EuAuSb (P63/mmc) was studied in HSE06+D3, where its spin contribution to the Eu magnetic moment equals 6.95 Bohr magnetons.

Within r2SCAN+D3, rocksalt EuS is found to have a spin contribution to the Eu magnetic moment of 6.78 Bohr magnetons.

Within rev-vdW-DF2, EuB₆ (Pm3̄m) is found to have a spin contribution to the Eu magnetic moment of 6.66 Bohr magnetons.

EuTiO3 (Pm-3m) was studied in BEEF-vdW, where its spin contribution to the Eu magnetic moment equals 6.70 Bohr magnetons.